## rhombohedral NaBiTi2O6 (space group No. 146)
mBJ results
mean electron effective mass: 1.74 m_e